Calculated properties

Calculations on the reaction Co(CO)3(NO) → Co(CO)2(NO)* + CO (neutral ligand's displacement) on α-phase Al2O3(0001) surface after hydroxylation, with an areal density of bridging OH of 15.3 nm⁻² (surface cell area 1.37 nm²) with r2SCAN+rVV10 yield a Co-O distance at the transition state (a bond that the reaction forms) of 2.35 Å, a Co-C distance at the transition state (a bond that the reaction breaks) of 2.55 Å and a lower bound on the transition state's imaginary frequency of 162 cm-1.